DFT results

Q: What does PET-OMat-S (machine-learned potential) give for Al2PdAu (space group Fm-3m) (on the lattice of Li2PdAu)?
A: The Voigt–Reuss–Hill shear modulus is 39.86 GPa, the Young's modulus E in the Hill approximation is 112.6 GPa, the C11 is 233.9 GPa, the C12 is 206.8 GPa, the C44 is 78.89 GPa and the isotropic Poisson ratio (VRH) is 0.413.